AgAuHf$_2$Zr$_4$ (P4/mmm) by SevenNet-l3i5 (machine-learned potential) → energy of mixing ΔE$_{mix}$ (reference states: HfZr$_2$Ag and HfZr$_2$Au, both in space group P4/mmm) 3.133 meV per atom